Ca$_2$MnN$_3$ (space group P$\bar{1}$) by PBEsol+DMFT => calculated band gap 0.00 eV
YPd$_2$Si (space group P6$_3$/mmc), neutral interstitial Pd ($\mathrm{Pd_{i}}$), 32-atom supercell by HSE => density of states within about 0.4 eV of the Fermi level 0.394 states/eV per atom
CsHgAlF6 (space group P312), neutral F interstitial, 27-atom cell by DD-RSH-CAM (remark: doubtful) => calculated widest gap near the Fermi level 5.817 eV
Gd$_3$InO$_6$ (space group Cmc2$_1$) by BEEF-vdW => largest spin moment on one atom 6.759 μB
alpha-cristobalite BeF2 (space group P41212), (001) surface, 5.0 Å film by GW (G0W0@r2SCAN) (remark: doubtful) => calculated band gap 12.83 eV
Fe$_2$Ni$_{12}$AlGa (space group I4/mmm) by r²SCAN => density of states within about 0.4 eV of the Fermi level 0.555 states/eV per atom, spin polarisation near the Fermi level -46.27 %, largest spin moment on one atom 3.135 μB
cubic Hf3N4 (space group I-43d), neutral N interstitial, 28-atom cell, N-rich by GGA-PBEsol => formation energy 4.21 eV
Mg$_2$Pt$_4$AlSi$_3$ (space group P$\bar{4}$m2), neutral Pt-on-Mg antisite defect ($\mathrm{Pt_{Mg}}$), 40-atom supercell by r2SCAN+SOC => density of states within about 0.4 eV of the Fermi level 0.358 states/eV per atom
Zr2TiPd2Ni2As4 (space group P1), neutral As-on-Ni antisite (site 1 of 2), 33-atom cell by HSE => calculated gap between filled and empty levels 0.000 eV
La$_2$Ag$_2$O$_5$ (space group C2/m), (1 0 0)-oriented surface, thickness t = 18.4 Å by GGA-PBEsol => density of states within about 0.2 eV of the Fermi level 0.281 states/eV per atom
Cs$_4$ClI$_3$ (space group Cmmm), Rb substitutional on Cs ($\mathrm{Rb_{Cs}}$) (next to 1 Cl and 5 I), 1 out of 16 by evGW0@PBEsol => calculated widest gap near the Fermi level 6.063 eV, calculated gap between filled and empty levels 6.063 eV
TaSiGe (space group Fmm2) by PET-OMat-S (machine-learned potential) => energy of mixing from TaGe2 and TaSi2 in the I4/mmm structure 20.34 meV/atom
WMoS$_3$Se (space group Cm), two-dimensional (2D) nanosheet, 3L by MACE-MPA-0+D3(BJ) (machine-learned potential) => cleavage energy 0.51 J/m²
MgGa$_5$ (space group C2/m), neutral Mg-on-Ga antisite defect ($\mathrm{Mg_{Ga}}$) (site 1 of 3), 36-atom supercell, Mg-rich conditions by HSE (remark: doubtful: it includes the strain energy of another functional's geometry) => formation energy -0.22 eV
Pb$_6$Sn$_2$S$_7$Se (space group Pmmm), Cu substitutional on Sn ($\mathrm{Cu_{Sn}}$), 1 out of 4 by GGA-PBEsol (remark: doubtful) => net spin moment of the cell 0.454 μB, largest spin moment on one atom 0.121 μB
TeSe$_2$ (space group C2/m), two-dimensional (2D) nanosheet, 4L by GW (G0W0@r2SCAN) => calculated band gap 1.09 eV
CuAlSTe (space group Cc), (010) surface, 7.9 Å film by r²SCAN => calculated smallest direct gap 1.634 eV
In$_5$GaSe$_6$ (space group P3m1), Pb substitutional on In ($\mathrm{Pb_{In}}$) (site 2 of 5), 1 out of 20 by r2SCAN+D3(BJ) => lattice constant a 3.989 Å, lattice constant c 25.20 Å, mean distance from the doped site to its 4 nearest neighbours 2.845 Å, change in volume per atom 0.867 %
PdZn$_3$ (space group I4/mmm), (1 0 0)-oriented surface, thickness t = 9.2 Å by r²SCAN => mean distance to the nearest neighbour 2.611 Å, distance between the film's outermost nuclei 7.495 Å, shortest distance between two atoms 2.546 Å
VPd$_5$As (space group P4/mmm), neutral As vacancy ($\mathrm{Vac_{As}}$), 28-atom supercell by r²SCAN => density of states within about 0.4 eV of the Fermi level 0.504 states/eV per atom, spin polarisation near the Fermi level 46.43 %, net spin moment of the cell 6.403 μB, largest spin moment on one atom 1.772 μB
U$_3$WN$_8$ (space group Pm$\bar{3}$m) by GGA-PBEsol => electron effective mass 0.85 electron masses
Pb$_2$MgCdSn$_2$Se$_6$ (space group C2) by r2SCANh => onset of strong absorption (10 per μm) 1.803 eV, reflectance at 589 nm 43.90 %, refractive index at 589 nm 4.623, extinction coefficient at 589 nm 1.160, refractive index at 193 nm 1.248, extinction coefficient at 193 nm 1.704
La$_2$Pd$_6$B (space group R$\bar{3}$m), (0001)-oriented surface, thickness t = 20.5 Å by optPBE-vdW => density of states within about 0.2 eV of the Fermi level 0.350 states/eV per atom
LaPd$_7$ (space group Fm$\bar{3}$m) by r²SCAN => lattice constant a 8.097 Å